Simulation summary

With r²SCAN with spin-orbit coupling, we obtain for ordered Mg₀.₂₅Cd₀.₇₅S in P-43m a valley splitting energy at the top of the valence band with the r2SCAN meta-GGA of 0.000 meV.